Simulation summary

WCo$_{4}$NiSi$_{9}$ (space group R3m, rhombohedral) / DFT (PBEsol) / density of states within about 0.4 eV of the Fermi energy 0.326 states/eV per atom
NiGaSn (space group F-43m), neutral Sn interstitial, 24-atom cell / r²SCAN+rVV10 / density of states within about 0.4 eV of the Fermi energy 0.320 states/eV per atom
Ag7Al (space group Fm-3m), Tl substituting for Al, 1 in 4 / hybrid DFT (HSE06) (remark: doubtful) / density of states within about 0.4 eV of the Fermi energy 0.206 states/eV per atom
Fe2P-type Pt2Ge (space group P-62m), Pd substituting for Pt (10-fold site), 5.56% Pd / DFT (PBEsol) (remark: doubtful) / density of states within about 0.4 eV of the Fermi energy 0.227 states/eV per atom